Computed values

According to DFT-LDA, a (101̄0)-oriented surface of Ti₂HfCN₂ [P3̄m1] (d_slab = 10.6 Å) has a mean distance to the nearest neighbour of 2.042 Å, a distance between the film's outermost nuclei of 9.354 Å and a shortest distance between two atoms of 1.940 Å.
According to GGA-PBEsol, a (112̄0)-oriented surface of AgInTe₂ [R3̄m] (d_slab = 4.2 Å) has a mean distance to the nearest neighbour of 2.616 Å, a distance between the film's outermost nuclei of 3.659 Å and a shortest distance between two atoms of 2.561 Å.
According to GGA-PBEsol, a (111)-oriented surface of L12 MnNi₃ [Pm3̄m] (d_slab = 4.0 Å) has a mean distance to the nearest neighbour of 2.416 Å, a distance between the film's outermost nuclei of 2.222 Å and a shortest distance between two atoms of 2.394 Å.
According to GGA-PBEsol, the (001) surface of CsI3 [Pnma] (10.1 Å film) has a mean distance to the nearest neighbour of 3.121 Å, a distance between the film's outermost nuclei of 9.881 Å and a shortest distance between two atoms of 2.829 Å.
According to GGA-PBE, a (100)-oriented surface of RhCuAl₄ [I422] (d_slab = 6.0 Å) has a mean distance to the nearest neighbour of 2.477 Å, a distance between the film's outermost nuclei of 4.752 Å and a shortest distance between two atoms of 2.449 Å.
At the GGA-PBE level, a (112̄0)-oriented surface of ordered In₀.₈Al₀.₂P₀.₂As₀.₈ [R3m] (d_slab = 4.3 Å) shows a mean distance to the nearest neighbour of 2.536 Å, a distance between the film's outermost nuclei of 2.852 Å and a shortest distance between two atoms of 2.424 Å.
According to GGA-PBE, a (001)-oriented surface of NbW₂ [I4/mmm] (d_slab = 19.4 Å) has a mean distance to the nearest neighbour of 2.736 Å, a distance between the film's outermost nuclei of 17.43 Å and a shortest distance between two atoms of 2.680 Å.
At the GGA-PBE level, the (110) surface of TiNbSi4 [F222] (4.2 Å film) shows a mean distance to the nearest neighbour of 2.506 Å, a distance between the film's outermost nuclei of 2.287 Å and a shortest distance between two atoms of 2.463 Å.